DFT results

Calculations on oxygen-deficient wurtzite ZnO (4.17% of O sites vacant, no charge compensation) (Zn48O46 cell at zero stress, uniform ferroelectric switching through the h-BN-like structure) with r2SCAN meta-GGA (remark: not checked against measurements) yield a transition-state energy for polarization switching, relative to the initial polar state of 129.9 meV per formula unit, an E_reversed − E_initial (dopants fixed in place) of -0.1 meV per formula unit and a ½ΔP on switching, c-axis component of 85.6 μC cm⁻².

With r2SCAN meta-GGA, we obtain for La,Ta-codoped polar orthorhombic Hf0.5Zr0.5O2 (Pca2₁) with 3.12% La and 3.12% Ta on the cation sites (zero pressure, single Hf15Zr15LaTaO64 SQS realization, uniform (no nucleation or domain walls) switching via Pbcm with through-plane O displacement past the cations) (remark: not checked against measurements) a transition-state energy for polarization switching, relative to the initial polar state of 155.7 meV per formula unit, an E_reversed − E_initial (dopants fixed in place) of 1.1 meV per formula unit and a ½ΔP on switching, c-axis component of 68.9 μC cm⁻².

Calculations on Hf0.5Zr0.5O2 (polar orthorhombic Pca2₁) doped with Fe on 18.8% of the cation sublattice and charge-balanced by vacancies on 4.69% of O sites (zero pressure, single Hf13Zr13Fe6O61 SQS realization, uniform (no nucleation or domain walls) switching via Pbcm with through-plane O displacement past the cations) with r2SCAN+rVV10 (remark: not checked against measurements; an electronic state is unsure) yield a transition-state energy for polarization switching, relative to the initial polar state of 137.1 meV per formula unit, an E_reversed − E_initial (dopants fixed in place) of 34.4 meV per formula unit and a ½ΔP on switching, c-axis component of 72.4 μC cm⁻².

With r2SCAN+rVV10, we obtain for Hf0.5Zr0.5O2:Ce (Pca2₁, Ce on 25% of cation sites) (zero pressure, single Hf12Zr12Ce8O64 SQS realization, uniform (no nucleation or domain walls) switching via Pbcm with through-plane O displacement past the cations) (remark: not checked against measurements) a transition-state energy for polarization switching, relative to the initial polar state of 137.9 meV per formula unit, an E_reversed − E_initial (dopants fixed in place) of 2.0 meV per formula unit and a ½ΔP on switching, c-axis component of 76.5 μC cm⁻².

With HSE06 on r2SCAN+rVV10 geometries, we obtain for HfO2 (polar orthorhombic Pca2₁) doped with Fe on 12.5% of the cation sublattice and charge-balanced by vacancies on 3.12% of O sites (no applied stress, one quasirandom Hf28Fe4O62 supercell, single-domain homogeneous reversal by way of the T phase (P4_2/nmc)) (remark: not checked against measurements) a transition-state energy for polarization switching, relative to the initial polar state of 86.3 meV per formula unit.

Calculations on Sc,Nb-codoped polar orthorhombic HfO2 (Pca2₁) with 6.25% Sc and 6.25% Nb on the cation sites (zero stress, single Hf28Sc2Nb2O64 SQS, lowest-energy unconstrained switching path found, 32 f.u. reversed) with r2SCAN+rVV10 (remark: not checked against measurements) yield a transition-state energy for polarization switching, relative to the initial polar state of 54.5 meV per formula unit.

Calculations on wurtzite Al0.83Sc0.17N with 2.08% Y on the cation sublattice (stress-free, single Al39Sc8YN48 special quasirandom structure, collective polarization reversal through the hexagonal-BN-like intermediate) with DFT (PBEsol) (remark: not checked against measurements) yield a transition-state energy for polarization switching, relative to the initial polar state of 116.9 meV per formula unit and an E_reversed − E_initial (dopants fixed in place) of 1.2 meV per formula unit.

Calculations on wurtzite Al0.75Sc0.25N with Ga on 16.7% of the cation sites ((0001) film at 0% biaxial strain, one quasi-random Al28Sc12Ga8N48 cell, uniform polarization reversal through the layered hexagonal structure) with HSE06 on r2SCAN+rVV10 geometries (remark: not checked against measurements) yield a transition-state energy for polarization switching, relative to the initial polar state of 331.8 meV per formula unit.

Calculations on Hf0.5Zr0.5O2 (polar orthorhombic Pca2₁) doped with Y on 6.25% of the cation sublattice and charge-balanced by vacancies on 1.56% of O sites ((001) film, equibiaxial strain -3%, one SQS realization (Hf15Zr15Y2O63), lowest unconstrained path found for polarization switching in 32 f.u.) with HSE06 on r2SCAN+rVV10 geometries (remark: not checked against measurements; the path passes a structure below both polar states) yield a transition-state energy for polarization switching, relative to the initial polar state of 26.1 meV per formula unit.

With r2SCAN+rVV10, we obtain for wurtzite-structure GaN containing 16.7 at.% zinc and 16.7 at.% zirconium relative to total cations (zero stress, single Ga32Zn8Zr8N48 SQS, lowest-energy unconstrained switching path found, 48 f.u. reversed) (remark: not checked against measurements) a transition-state energy for polarization switching, relative to the initial polar state of 86.9 meV per formula unit.

With r2SCAN meta-GGA, we obtain for polar orthorhombic (Pca21) ZrO2 with Y on 6.25% of the cation sites and compensating vacancies on 1.56% of the O sites ((111) film at +1% biaxial strain, one quasi-random Zr30Y2O63 cell, uniform polarization reversal with oxygen crossing the cation planes, through Pbcm) (remark: not checked against measurements) a transition-state energy for polarization switching, relative to the initial polar state of 151.3 meV per formula unit, an E_reversed − E_initial (dopants fixed in place) of 0.0 meV per formula unit and a ½ΔP on switching, c-axis component of 69.4 μC cm⁻².

Calculations on wurtzite-structure ZnO containing 4.17 at.% sodium and 4.17 at.% scandium relative to total cations (stress-free, single Zn44Na2Sc2O48 special quasirandom structure, collective polarization reversal through the hexagonal-BN-like intermediate) with DFT (PBEsol) (remark: not checked against measurements) yield a transition-state energy for polarization switching, relative to the initial polar state of 94.0 meV per formula unit, an E_reversed − E_initial (dopants fixed in place) of 3.1 meV per formula unit and a ½ΔP on switching, c-axis component of 83.3 μC cm⁻².

With DFT-LDA, we obtain for wurtzite GaN with Gd on 8.33% of the cation sites ((0001) film at +3% biaxial strain, one quasi-random Ga44Gd4N48 cell, uniform polarization reversal through the layered hexagonal structure) (remark: not checked against measurements) a transition-state energy for polarization switching, relative to the initial polar state of 373.4 meV per formula unit and an E_reversed − E_initial (dopants fixed in place) of 0.4 meV per formula unit.

Calculations on Hf0.5Zr0.5O2 (polar orthorhombic Pca2₁) doped with Sc on 6.25% of the cation sublattice and charge-balanced by vacancies on 1.56% of O sites ((111) film, +1% biaxial strain, Hf15Zr15Sc2O63 SQS cell, homogeneous polarization switching with polar and spacer layers interchanged) with r2SCAN meta-GGA (remark: not checked against measurements) yield a transition-state energy for polarization switching, relative to the initial polar state of 44.7 meV per formula unit, an E_reversed − E_initial (dopants fixed in place) of 8.1 meV per formula unit and a ½ΔP on switching, c-axis component of 45.7 μC cm⁻².

With DFT (PBEsol), we obtain for wurtzite Ga0.75Sc0.25N with 12.5% Y on the cation sublattice (zero stress, single Ga30Sc12Y6N48 SQS, lowest-energy unconstrained switching path found, 48 f.u. reversed) (remark: not checked against measurements) a transition-state energy for polarization switching, relative to the initial polar state of 64.4 meV per formula unit.

With r2SCAN+rVV10, we obtain for Hf0.5Zr0.5O2 (polar orthorhombic Pca2₁) doped with Ga on 6.25% of the cation sublattice and charge-balanced by vacancies on 1.56% of O sites (film orientation (001), biaxial strain 0%, one Hf15Zr15Ga2O63 SQS, switching path: uniform, via tetragonal) (remark: not checked against measurements) a transition-state energy for polarization switching, relative to the initial polar state of 45.4 meV per formula unit, an E_reversed − E_initial (dopants fixed in place) of 35.8 meV per formula unit and a ½ΔP on switching, c-axis component of 45.0 μC cm⁻².

With r2SCAN+rVV10, we obtain for ZrO2:Ge (Pca2₁, Ge on 6.25% of cation sites) ((111) film, 0% biaxial strain, Zr30Ge2O64 SQS cell, homogeneous polarization switching with polar and spacer layers interchanged) (remark: not checked against measurements) a transition-state energy for polarization switching, relative to the initial polar state of 15.9 meV per formula unit, an E_reversed − E_initial (dopants fixed in place) of 0.0 meV per formula unit, a ½ΔP on switching, c-axis component of 43.4 μC cm⁻² and an out-of-plane spontaneous polarization of 25.4 μC cm⁻².

With DFT-LDA, we obtain for wurtzite-structure ZnO containing 16.7 at.% lithium and 16.7 at.% boron relative to total cations (zero stress, single Zn32Li8B8O48 SQS, lowest-energy unconstrained switching path found, 48 f.u. reversed) (remark: not checked against measurements) a transition-state energy for polarization switching, relative to the initial polar state of 69.9 meV per formula unit.

With r2SCAN meta-GGA, we obtain for wurtzite GaN with 4.17% B on the cation sublattice (0% biaxially strained (0001) film, disorder represented by a single Ga46B2N48 SQS, concerted polarization flip through the flat-layered hexagonal structure) (remark: not checked against measurements) a transition-state energy for polarization switching, relative to the initial polar state of 526.1 meV per formula unit and an E_reversed − E_initial (dopants fixed in place) of 0.0 meV per formula unit.

With HSE06 on r2SCAN+rVV10 geometries, we obtain for Gd,Ta-codoped polar orthorhombic ZrO2 (Pca2₁) with 6.25% Gd and 6.25% Ta on the cation sites (no applied stress, one quasirandom Zr28Gd2Ta2O64 supercell, single-domain homogeneous reversal by way of the T phase (P4_2/nmc)) (remark: not checked against measurements; probably an upper bound) a transition-state energy for polarization switching, relative to the initial polar state of 34.0 meV per formula unit.

With DFT-LDA, we obtain for HfO2 (polar orthorhombic Pca2₁) doped with Lu on 12.5% of the cation sublattice and charge-balanced by vacancies on 3.12% of O sites (no applied stress, one quasirandom Hf28Lu4O62 supercell, single-domain homogeneous reversal by way of the T phase (P4_2/nmc)) (remark: not checked against measurements; the tetragonal structure is distorted) a transition-state energy for polarization switching, relative to the initial polar state of 33.2 meV per formula unit, an E_reversed − E_initial (dopants fixed in place) of 27.6 meV per formula unit and a ½ΔP on switching, c-axis component of 40.7 μC cm⁻².

Calculations on wurtzite AlN with B on 16.7% of the cation sites ((0001) film at +1% biaxial strain, one quasi-random Al40B8N48 cell, lowest unconstrained path found for polarization reversal in 48 formula units) with r2SCAN+rVV10 (remark: not checked against measurements) yield a transition-state energy for polarization switching, relative to the initial polar state of 77.4 meV per formula unit.

Calculations on Hf0.5Zr0.5O2 (polar orthorhombic Pca2₁) doped with Al on 6.25% of the cation sublattice and charge-balanced by vacancies on 1.56% of O sites (film orientation (001), biaxial strain 0%, one Hf15Zr15Al2O63 SQS, switching path: uniform, via tetragonal) with r2SCAN meta-GGA (remark: not checked against measurements; the tetragonal structure is distorted) yield a transition-state energy for polarization switching, relative to the initial polar state of 44.5 meV per formula unit, an E_reversed − E_initial (dopants fixed in place) of 36.1 meV per formula unit and a ½ΔP on switching, c-axis component of 41.0 μC cm⁻².

Calculations on polar orthorhombic (Pca21) HfO2 with Mg on 3.12% of the cation sites and compensating vacancies on 1.56% of the O sites ((001) film at -3% biaxial strain, one quasi-random Hf31MgO63 cell, uniform polarization reversal with oxygen crossing the cation planes, through Pbcm) with r2SCAN+rVV10 (remark: not checked against measurements) yield a transition-state energy for polarization switching, relative to the initial polar state of 113.7 meV per formula unit, an E_reversed − E_initial (dopants fixed in place) of -0.1 meV per formula unit and a ½ΔP on switching, c-axis component of 65.3 μC cm⁻².

With HSE06 on r2SCAN+rVV10 geometries, we obtain for HfO2:Ce (Pca2₁, Ce on 6.25% of cation sites) (uniform cation-plane-crossing switching path through Pbcm (oxygen crosses), (111) film, ε_biax = +3%, one quasirandom Hf30Ce2O64 cell) (remark: not checked against measurements) a transition-state energy for polarization switching, relative to the initial polar state of 213.7 meV per formula unit.

With r2SCAN meta-GGA, we obtain for wurtzite GaN with Y on 4.17% of the cation sites (stress-free, one quasi-random Ga46Y2N48 cell, uniform polarization reversal through the layered hexagonal structure) (remark: not checked against measurements) a transition-state energy for polarization switching, relative to the initial polar state of 460.6 meV per formula unit and an E_reversed − E_initial (dopants fixed in place) of 0.0 meV per formula unit.

Calculations on wurtzite Al0.67Sc0.33N with Ti on 4.17% of the cation sites and C on 4.17% of the anion sites (stress-free, one quasi-random Al30Sc16Ti2C2N46 cell, uniform polarization reversal through the layered hexagonal structure) with DFT (PBEsol) (remark: not checked against measurements) yield a transition-state energy for polarization switching, relative to the initial polar state of 42.8 meV per formula unit, an E_reversed − E_initial (dopants fixed in place) of 8.7 meV per formula unit and a ½ΔP on switching, c-axis component of 102.3 μC cm⁻².

Calculations on Ta-doped polar orthorhombic (Pca2_1) HfO2 with Ta on 12.5% of the cation sites and compensating vacancies on 3.12% of the cation sites (fully relaxed at zero stress, one Hf27Ta4O64 special quasirandom structure, uniform switching path that exchanges the polar and spacer layers) with r2SCAN+rVV10 (remark: not checked against measurements) yield a transition-state energy for polarization switching, relative to the initial polar state of 63.6 meV per formula unit, an E_reversed − E_initial (dopants fixed in place) of -9.2 meV per formula unit and a ½ΔP on switching, c-axis component of 54.7 μC cm⁻².

Calculations on the noncentrosymmetric orthorhombic Pca2₁ polymorph of HfO2 ((011) thin film, 0% biaxial misfit strain, collective polarization reversal passing through the tetragonal structure) with HSE06 on r2SCAN+rVV10 geometries (remark: not checked against measurements) yield a transition-state energy for polarization switching, relative to the initial polar state of 81.6 meV per formula unit.

Calculations on wurtzite AlN with 16.7% Nd on the cation sublattice (stress-free, single Al40Nd8N48 special quasirandom structure, collective polarization reversal through the hexagonal-BN-like intermediate) with HSE06 on r2SCAN+rVV10 geometries (remark: not checked against measurements) yield a transition-state energy for polarization switching, relative to the initial polar state of 291.8 meV per formula unit.

With DFT-LDA, we obtain for Hf0.5Zr0.5O2 (polar orthorhombic Pca2₁) doped with La on 6.25% of the cation sublattice and charge-balanced by vacancies on 1.56% of O sites (uniform cation-plane-crossing switching path through Pbcm (oxygen crosses), (111) film, ε_biax = -1%, one quasirandom Hf15Zr15La2O63 cell) (remark: not checked against measurements) a transition-state energy for polarization switching, relative to the initial polar state of 131.5 meV per formula unit, an E_reversed − E_initial (dopants fixed in place) of 7.7 meV per formula unit and a ½ΔP on switching, c-axis component of 64.4 μC cm⁻².

Calculations on wurtzite AlN with B on 4.17% of the cation sites ((0001) film at 0% biaxial strain, one quasi-random Al46B2N48 cell, uniform polarization reversal through the layered hexagonal structure) with r2SCAN+rVV10 (remark: not checked against measurements) yield a transition-state energy for polarization switching, relative to the initial polar state of 426.3 meV per formula unit and an E_reversed − E_initial (dopants fixed in place) of 0.0 meV per formula unit.